* amorphous InGaZnO4 of low density (5.24 g/cm³), O atom (bonded to 1 Ga and 3 Zn; 3.36 Å from the defect) at an O vacancy (charge 0; the missing O was bonded to 1 In, 1 Ga and 1 Zn; nearest metals Zn at 1.7 Å, In at 1.7 Å, Ga at 2.8 Å, In at 3.1 Å and Ga at 3.3 Å): LAK on r2SCAN geometries (remark: such values missed their lab check; a learned potential made the glass) quadrupole coupling C_Q of ¹⁷O 0.91 MHz